Simulation summary

| compound | space group | system | method | strain component in the direction normal to (0001) [%] |
|---|---|---|---|---|
| In3Ga4SbAs6 | R3m | -1% biaxial strain in the (0001) plane | r2SCAN | 0.505 |
| Ge5Te6 | R-3m | -1% biaxial strain in the (0001) plane | r2SCAN+rVV10 | 1.034 |
| Hf3Zr3PtSb2 | P-62m | -1% biaxial strain in the (0001) plane | r2SCAN | 0.979 |
| Ti3Te4 | R-3 | -1% biaxial strain in the (0001) plane | r2SCAN | 1.171 |
| Mg2ScNi9 | R-3m | -1% biaxial strain in the (0001) plane | r2SCAN | 0.649 |
| Hf3Zr3CoBi2 | P-62m | -1% biaxial strain in the (0001) plane | r2SCAN | 0.996 |
| Ta4MoSSe9 | R3m | +1.2% biaxial strain in the (0001) plane | r2SCAN+rVV10 | -0.463 |
| Mn2S3 | R-3c | -1.5% biaxial strain in the (0001) plane | PBEsol | 1.551 |
| Ge2STe | R3m | +0.75% biaxial strain in the (0001) plane | PBEsol | -0.782 |
| EuPd5 | P6/mmm | +1% biaxial strain in the (0001) plane | PBEsol | -0.791 |
| Sn5S6Te4 | P3m1 | +0.8% biaxial strain in the (0001) plane | r2SCAN+D3(BJ) | -0.803 |
| TiMoS2Te2 | P-6m2 | +0.75% biaxial strain in the (0001) plane | rev-vdW-DF2 | -0.545 |
| In4Te2SeS | R3m | +1.5% biaxial strain in the (0001) plane | HSE06+D3 | -1.394 |
| CsPbInCl6 | P312 | +0.75% biaxial strain in the (0001) plane | HSE06 | -1.085 |
| beta-Ta2N | - | +1.5% biaxial strain in the (0001) plane | r2SCAN | -1.166 |
| W2VSe4Te2 | P3m1 | -2% biaxial strain in the (0001) plane | rVV10 | 1.058 |